Formula & Space group & Case & Theory & Computed bandgap energy [eV] \\
\hline
AlLaPt & P4/nmm & - & rVV10 & 0.00 \\
LuSF & P4/nmm & - & HSE06 & 2.34 \\
Rb$_{2}$InSbTe$_{4}$ & P2/m & constrained to the Rb$_{2}$YSbTe$_{4}$ lattice & r2SCAN & 0.57 \\
ScAgSe2 & R3m & +1.5% uniaxial strain along [0001] & r2SCAN+D3(BJ)-ATM & 1.13 \\